DFT results

A neutral Pt vacancy in MnPt2Cu5 [Pbam] (32-atom cell) was studied in HISS, where its DOS near E$_F$ (about ±0.4 eV) equals 0.195 states/eV per atom, its total spin moment m$_s$ of the cell equals 0.005 Bohr magnetons and its largest on-site spin moment equals 4.453 Bohr magnetons. Within DFT-LDA, Sn$_7$Y$_3$ [Cmmm] is found to have a DOS near E$_F$ (about ±0.4 eV) of 0.410 states/eV per atom. Within GGA-PBEsol, the (11-20) surface of Li2NbVSe4 [P-6m2] (3.4 Å film) is found to have an average nearest-neighbor distance of 2.488 Å, a vertical distance between the film's topmost and bottommost nuclei of 2.245 Å and a shortest interatomic distance of 2.419 Å. Within DFT-LDA, a neutral V vacancy (site 1 of 4) in V8GaC4 [P-1] (26-atom cell, from the pure elements) (remark: doubtful: it includes the strain energy of another functional's geometry) is found to have a ΔE$_f$ of 4.18 eV. Within HSE06 hybrid DFT, VTiNb$_2$O$_8$ [Imm2] is found to have a DOS near E$_F$ (about ±0.4 eV) of 0.143 states/eV per atom, an electron spin polarization in an energy window around E$_F$ of 96.37 % and a largest on-site spin moment of 1.765 Bohr magnetons. Within GGA-PBEsol, Cu$_3$Ag$_3$Co$_2$ [R$\bar{3}$m] is found to have a ΔH$_f$ of 0.26 eV atom⁻¹. Al$_\text{Si}$ in ordered TiSi$_{0.5}$Ge$_{1.5}$ [C222] (sublattice concentration 1/6) was studied in HSE06 hybrid DFT, where its DOS near E$_F$ (about ±0.4 eV) equals 0.305 states/eV per atom. Within HSE12s, the (11$\bar{2}$0) surface plane of AuRbTe [P6$_3$/mmc] (film 4.7 angstroms in thickness) (remark: doubtful: it includes the strain energy of another functional's geometry) is found to have a surface energy σ of 0.14 J/m^2. Within HSE06 hybrid DFT, V$_\text{Ni}^{0}$ (site 2 of 2) in IrNi$_2$MgO$_6$ [R3] (40 atoms per supercell) (remark: doubtful) is found to have a calculated max. energy gap near E$_F$ of 0.302 eV, a calculated energy gap between occupied and unoccupied states of 0.302 eV, a total spin moment m$_s$ of the cell of 6 Bohr magnetons and a largest on-site spin moment of 1.550 Bohr magnetons. The (110) surface of RuIr2NiAl4 [P4mm] (10.5 Å film) was studied in optB86b-vdW, where its DOS near E$_F$ (about ±0.2 eV) equals 0.423 states/eV per atom. Within HSEsol, LaFe [R-3m] is found to have a calculated band gap of 0.00 eV. Within GGA-PBEsol, a neutral H interstitial in MgCdZnS3 [Cm] (36-atom cell, from the pure elements) is found to have a ΔE$_f$ of 2.03 eV.